Computed values

crystal & space group & system & functional & remark & result \\
\hline
polar orthorhombic hafnium(IV) oxide & Pca2$_1$ & Mg replacing Hf neighboring Ti replacing Hf, defect charge -1, electron spin 1/2, point symmetry ~C1 & HSE06 hybrid DFT & this charge is never the stable one; the electron may be partly the host's own & total spin population on the Hf atoms -0.03 electrons; total spin population on the Mg atoms -0.01 electrons; total spin population on the O atoms 1.03 electrons; total spin population on the Ti atoms 0.00 electrons \\
hafnium zirconate & Pc & Sc replacing Hf neighboring Y replacing Zr, polar orthorhombic phase, alternating Hf/Zr (001) layers, charge state -1, S = 1/2, approximately C1 symmetry & DD-PBE0 on HSE06 geometries & this charge is never the stable one & total spin population on the Hf atoms -0.01 electrons; total spin population on the O atoms 1.03 electrons; total spin population on the Sc atoms -0.01 electrons; total spin population on the Y atoms 0.00 electrons; total spin population on the Zr atoms -0.01 electrons \\
hafnon (hafnium(IV) silicate) & - & N replacing O neighboring Ti replacing Hf, q = 0, S = 1/2, approximate Cs symmetry & DD-PBE0 on HSE06 geometries & - & total spin population on the Hf atoms -0.01 electrons; total spin population on the N atoms 0.88 electrons; total spin population on the O atoms 0.14 electrons; total spin population on the Si atoms 0.01 electrons; total spin population on the Ti atoms -0.02 electrons \\